Calculated properties

DFT (PBEsol) gives ordered Hf0.75Zr0.25O2 (P-4m2) (under biaxial strain of +1.6% in the (110) plane) a computed band-gap energy of 4.29 eV. DFT (PBE) gives Ag2InTaO5 (silver indium tantalum oxide) (P4mm) a computed band-gap energy of 0.00 eV. DFT (PBE) predicts that Co4GeSi3 (R3) (+2% uniaxial strain along [1-100]) has a computed band-gap energy of 0.00 eV. DFT (PBEsol) predicts that Li2SbNbO6 (R-3) has a computed band-gap energy of 2.86 eV.